formula  system  method  remark  initial mean Bader charge on lifted surface Zn with 4 bonds to added Br [e]  Bader charge after modification (mean), lifted surface Zn bonded to 4 added Br [e]
InGaZnO₄ (amorphous, initially bare) after HBr adsorption to a surface coverage of 12.0 per square nanometer  1.16 nm² cell  r2SCAN+rVV10  a rebuilt layer, which a real surface needn't reach; one patch of a glass that a learned potential made  1.28  1.02